1. NbCo [Pnma]: PET-OMat-S (machine-learned potential) E_f -0.1 eV per atom
2. SiO2 [P6222], +1.6% uniaxial strain along [0001]: LDA CBM effective mass 0.53 m₀ [measured: SiO2 (amorphous): electron mass = 0.5 m_e (film, tunnelling effective mass, thermally grown thin oxide, Fowler-Nordheim tunnelling)]